When AuKSe2 (space group P4/mbm) is calculated with HSE06, the computed minimum direct band gap is 1.95 eV. When Mn4O13W3 (space group P-43m) is calculated with PBE, the computed minimum direct band gap is 2.11 eV. When chalcopyrite CaGeN2 is calculated with HSE06, the computed minimum direct band gap is 4.06 eV. We ran r2SCAN on cubic CsSnBr3 (space group Pm-3m) and found that its computed minimum direct band gap is 0.64 eV.